AlCdInO4 (R3m), under 7.5 GPa | r2SCAN | atomic volume 12 Å³/atom
RuCo2PtSi8 (P4/mmm) | SevenNet-l3i5 (machine-learned potential) (remark: doubtful: it relaxed to a cell whose proportions differ from the given one's by over 8%) | stiffness matrix element C44 56.13 GPa | VRH Poisson's ratio 0.405 | longitudinal wave velocity of the polycrystalline aggregate 5.766 km/s | transverse sound velocity v_t of the polycrystalline aggregate 2.300 km/s | Debye temperature from elastic constants 321.4 K
T2-MgAl2C2 (P-3m1), +2.4% biaxial strain in the (0001) plane, other dimensions held | GLLB-SC | electron effective mass m* 0.39 m_0
Sr2CaO3 (P-3m1), -1.2% (0001) biaxial strain | PBE | static relative permittivity 18